Calculated properties

formula & symmetry & case & theory & remark & result \\
\hline
Y₂RuFe₃ & P6₃/mmc, No. 194 & (101̄0) slab, thickness t = 8.7 Å & r²SCAN & doubtful & workfunction 2.92 eV \\
alpha-TiCr₂ & - & Ag at the Ti position, with 12.5% silver & PBEsol & - & electronic DOS in a window of about ±0.4 eV centered on the Fermi energy 0.887 states/eV per atom \\
NiAu₂In & I4/mmm, No. 139 & (100) slab, thickness t = 6.1 Å & r²SCAN & - & surface energy 1.06 J m-2 \\
ordered In₀.₂₅Al₀.₇₅As & P3m1, No. 156 & (112̄0) slab, thickness t = 4.1 Å & HLE16 & - & IP 6.79 eV \\